Computed values

Ru5Ni3 (P3m1, no. 156), Cu_Ru defect (site 2 of 5), 5% Cu-doped; r2SCAN-L; spin polarization P close to the Fermi level: -10.79 %; maximum spin magnetic moment on a single atom: 0.348 Bohr magnetons
TiCo2Al, film, in (100) orientation,, ≈9-Å-thick layer with the outermost Al substituted by Ga, indices in the ordered crystal's lattice basis; vdW-DF-C09; spin polarization P close to the Fermi level: -19.80 %; maximum spin magnetic moment on a single atom: 0.992 Bohr magnetons
FeZn2 (001) surface (Cmcm, no. 63), slab thickness = 4.2 Å; HISS; spin polarization P close to the Fermi level: 34.05 %; maximum spin magnetic moment on a single atom: 3.251 Bohr magnetons
FePt2 (11-20) surface (P63/mmc, no. 194), slab thickness = 8.6 Å; r²SCAN (remark: doubtful); spin polarization P close to the Fermi level: -40.62 %
Mg4Sc5Ni (101) surface (P4/mmm, no. 123), slab thickness = 12.6 Å; r²SCAN (remark: doubtful); spin polarization P close to the Fermi level: 20.64 %
Mn2Hg5 (P4/mbm), (100) surface, 4.9 Å film; r2SCAN+rVV10 (remark: doubtful); spin polarization P close to the Fermi level: -35.68 %
NbCo2Te3 (P21/m, no. 11), nanosheet, 1L; HSEsol (remark: doubtful: differences from other cells or methods may come from unequal k-meshes, smearings or other settings); spin polarization P close to the Fermi level: 9.38 %
Sr4RuMnO8 (Cmmm, no. 65), S_O defect (next to 1 Mn), 1 out of 16; TASK (remark: not the ground state; doubtful); spin polarization P close to the Fermi level: -16.72 %
Ca2CoNiN2 (Pmmm), neutral N vacancy (next to 2 Co), 24-atom cell; r²SCAN; spin polarization P close to the Fermi level: -40.94 %; total spin moment per cell: 10.28 Bohr magnetons; maximum spin magnetic moment on a single atom: 1.769 Bohr magnetons
DyIr2Si2 (100) surface (I4/mmm, no. 139), slab thickness = 4.0 Å; GGA-PBEsol (remark: doubtful); spin polarization P close to the Fermi level: -67.85 %
ScCu2O4 (C2/c, no. 15); GAM; spin polarization P close to the Fermi level: 27.39 %; maximum spin magnetic moment on a single atom: 0.196 Bohr magnetons
Co3TeO6 (R3), Li substituting for Co (site 3 of 3), 1 in 12; GGA-PBEsol (remark: not the ground state; doubtful); spin polarization P close to the Fermi level: -67.65 %; total spin moment per cell: 33.98 Bohr magnetons; maximum spin magnetic moment on a single atom: 2.596 Bohr magnetons